Task: estimate the hybrid DFT (HSE06) result for LaAu<sub>2</sub>Ag<sub>2</sub> in I4/mmm, no. 139 (remark: doubtful: it includes the strain energy of another functional's geometry).
Answer: energy of formation -0.4 eV per atom

Q: What does N12 give for F substituting for O (site 2 of 2) in LiLa2AuO2Te2 in P-4m2 (1 in 8)?
A: The substitution energy is 0.4 eV.

Q: What does hybrid DFT (HSE06) give for the (010) surface of La3Co2Ga3 in C2/m (4.4 Å film)?
A: The density of states within about 0.2 eV of the Fermi level is 0.535 states/eV per atom.

Q: What does DFT (PBEsol) give for the Ta<sub>2</sub>WAl(110) surface in P4/mmm, no. 123 (9.4 Å thick film)?
A: The surface energy is 2.4 J/m².

Q: What does PET-MAD-S 1.6+D3(BJ) (machine-learned potential) give for InRhF6 in C2/m?
A: The bulk modulus is 51 GPa.

Task: estimate the hybrid DFT (HSE06) result for the CdZn<sub>2</sub>S<sub>3</sub>(100) surface in Imm2, no. 44 (3.9 Å thick film).
Answer: mean distance to the nearest neighbour 2.293 Å, distance between the film's outermost nuclei 2.253 Å and shortest distance between two atoms 2.256 Å

Task: estimate the optB88-vdW result for I substituting for Te in Pd2Te3 in R-3c (1 in 18).
Answer: density of states within about 0.4 eV of the Fermi level 0.536 states/eV per atom

Q: What does DFT (LDA) give for the CdIn<sub>4</sub>As<sub>4</sub>Se(11-20) surface in R3m, no. 160 (8.6 Å thick film)?
A: The electron affinity is 4.4 eV.

Task: estimate the MACE-MPA-0 (machine-learned potential) result for the HgZn<sub>2</sub>Te<sub>3</sub>(010) surface in Cc, no. 9 (13.2 Å thick film).
Answer: surface energy 0.1 J/m²

Q: What does SevenNet-0 (machine-learned potential) give for a neutral Mg antisite on the Pd site in Mg<sub>3</sub>Pd<sub>2</sub>AuGa<sub>3</sub> in P-62m, no. 189 (27-atom supercell, elemental reference states)?
A: The defect formation energy is 1.5 eV.

Task: estimate the DFT (r2SCAN) result for Pb substituting for Nb (site 2 of 2) in Nb2C in Pnma (1 in 16).
Answer: lattice constant a 11.07 Å, lattice constant b 3.116 Å, lattice constant c 4.991 Å, mean distance from the doped site to its 3 nearest neighbours 2.501 Å and change in volume per atom 1.891 %

Task: estimate the PET-OMAD-S (machine-learned potential) result for the Cs<sub>2</sub>LiIrBr<sub>6</sub>(11-20) surface in P-3m1, no. 164 (11.2 Å thick film).
Answer: surface energy 0.1 J/m²